DFT results

formula	space group	case	functional	remark	isotropic ¹⁹⁵Pt hyperfine coupling a [MHz]
monoclinic ZrO₂	-	Pt_Zr, charge -1, spin 1/2, about C1 symmetry, nucleus: Pt with 6 O at 1.98 to 2.29 Å, part of the defect and with the most spin	hybrid DFT (HSE06)	transition-metal guests' couplings missed their lab check; this charge is never the stable one; much of the isotropic part may be the PAW potential's error; the orbital term is left out, and may be large	332
B1 MgO	-	Pt_Mg, charge 0, spin 1, about Oh symmetry, nucleus: Pt with 6 O at 2.23 Å, part of the defect and with the most spin	PBEsol on HSE06 geometries	transition-metal guests' couplings missed their lab check; much of the isotropic part may be the PAW potential's error; the orbital term is left out, and may be large	-1080
rutile GeO2	P42/mnm	Pt on Ge's site, charge +1, spin 1/2, about D2h symmetry, nucleus: Pt with 6 O at 1.91 to 1.95 Å, part of the defect and with the most spin	DD-PBE0 on HSE06 geometries	transition-metal guests' couplings missed their lab check; much of the isotropic part may be the PAW potential's error; the orbital term is left out, and may be large	-576
wurtzite GaN	-	Ptᵢ, charge +3, spin 1/2, about C1 symmetry, nucleus: Pt with 6 N at 2.05 to 2.40 Å and 4 Ga at 2.40 to 2.71 Å, part of the defect and with the most spin	hybrid DFT (HSE06)	transition-metal guests' couplings missed their lab check; this charge is never the stable one; much of the isotropic part may be the PAW potential's error; the orbital term is left out, and may be large	135